Simulation summary

[HSE06 with independent particles] Cs2K2Mg3F10 (I4/mmm), wavelength: 589: HSE06 absorption coefficient at 589 nm = 0 per μm, electronic contribution to the relative permittivity from HSE06 bands at the independent-particle level = 2.16, Abbe value based on the HSE06 electronic structure = 102.5